Simulation summary

AsC₂Nb₃ [#194] by r²SCAN => DOS within ~0.4 eV of E_F 0.494 states/eV per atom